Calculated properties

crystal; space group; system; functional; remark; result
WC-type molybdenum mononitride; -; dilute Si impurity; r²SCAN; it replaces N; "dissolution energy at saturation 2.81 eV; ΔV 10.5 Å³ per solute atom"
Mn7 N2 Zn1; P4/mmm; (001) face, outermost layer MnZn, subsurface Mn2N; r²SCAN; -; workfunction 4.13 eV
Na2ZrCl6 (sodium hexachlorozirconate); R-3; -; HSE06; -; computed electronic band gap of a single layer 5.22 eV
B2 Mo1 Ni1 W1; Imm2; (001) face, outermost layer NiB2, subsurface Mo; r²SCAN; -; workfunction 5.17 eV